- rock-salt BaSe (space group Fm-3m): PET-OMAD-S (machine-learned potential) shear modulus (VRH average) 20.59 GPa, modulus of elasticity (Hill average) 52.54 GPa, second-order elastic constant C11 89.51 GPa, second-order elastic constant C12 13.88 GPa, second-order elastic constant C44 13.37 GPa, Hill-averaged Poisson ratio 0.276
- Lu-Tb-Fe compound LuTbFe4 (space group F-43m, No. 216): PET-OMat-S (machine-learned potential) shear modulus (VRH average) 43.79 GPa, modulus of elasticity (Hill average) 109.7 GPa, second-order elastic constant C11 128.2 GPa, second-order elastic constant C12 46.75 GPa, second-order elastic constant C44 45.97 GPa, Hill-averaged Poisson ratio 0.253
- tungsten titanium vanadium sulfide W2TiVS8 (space group Cmm2, No. 35): PET-OMAD-S (machine-learned potential) shear modulus (VRH average) 45.01 GPa, modulus of elasticity (Hill average) 119.7 GPa, Hill-averaged Poisson ratio 0.329, polycrystalline longitudinal elastic wave velocity v_l 5.617 km/s, v_t (polycrystal) 2.834 km/s, θ_D from the mean sound velocity 362.0 K
- Ga5P3As2 (space group Cm, No. 8): GFN1-xTB (tight binding) shear modulus (VRH average) 34.85 GPa, modulus of elasticity (Hill average) 88.47 GPa, Hill-averaged Poisson ratio 0.269, empirically estimated Vickers hardness 5.262 GPa, polycrystalline longitudinal elastic wave velocity v_l 5.088 km/s, v_t (polycrystal) 2.858 km/s
- FeTeSe (space group Pmn2_1, No. 31): PET-OMat-S (machine-learned potential) shear modulus (VRH average) 74.44 GPa, modulus of elasticity (Hill average) 183.6 GPa
- wurtzite SiGe (space group P6_3mc, No. 186): PBEsol shear modulus (VRH average) 55.76 GPa, modulus of elasticity (Hill average) 136.4 GPa, energy relative to the Cm phase 20.76 meV/atom
- Al2PAs (space group P3m1, No. 156): GFN1-xTB (tight binding) shear modulus (VRH average) 32.97 GPa, modulus of elasticity (Hill average) 85.23 GPa, second-order elastic constant C11 116.8 GPa, second-order elastic constant C12 51.84 GPa, second-order elastic constant C13 35.55 GPa, second-order elastic constant C33 137.3 GPa
- cadmium zinc hydride CdZnH4 (space group Cmmm, No. 65): SevenNet-l3i5 (machine-learned potential) shear modulus (VRH average) 21.17 GPa, modulus of elasticity (Hill average) 56.18 GPa